When the band of the bend of OH bonded to Si (the higher in wavenumber of 2 such; one mode per cell) at the reacting site after the step O-SiH2I* + H2O → O-SiH2(OH)* + HI (earlier: SiH2I2 binds at O-H and loses I as HI) on low-cristobalite SiO₂(101) (single-silanol coverage: 4.9 nm⁻²) (1.6 nm² supercell) is calculated with r2SCAN+rVV10 (remark: such values missed their lab check in r2SCAN+rVV10; the product may have lower forms), the harm. freq. is 1112 cm⁻¹ and the vibrational wavenumber in the harmonic approximation with hydrogen exchanged for deuterium is 820 cm⁻¹.